First-principles data

formula	symmetry	theory	remark	E_mix (ref. PdCo3Si8 and PdIr3Si8, both Cmmm) [meV atom⁻¹]
PdCo2IrSi8	P2/m, no. 10	PBE	doubtful: it includes the strain energy of another functional's geometry	10.60